Computed values

At the scalar-relativistic Hartree-Fock level, a neutral Be atom interacting with a neutral Se atom in vacuum (b = 0 trajectory on the lowest electronic state found, as a function of relative translational energy) (remark: not checked against measurements) shows a r$_{min}$ at 1 eV of 1.514 Å, a r$_{min}$ at 3 eV of 1.423 Å, a r$_{min}$ at 10 eV of 1.245 Å, a r$_{min}$ at 30 eV of 1.011 Å, a r$_{min}$ at 100 eV of 0.720 Å and a r$_{min}$ at 300 eV of 0.512 Å.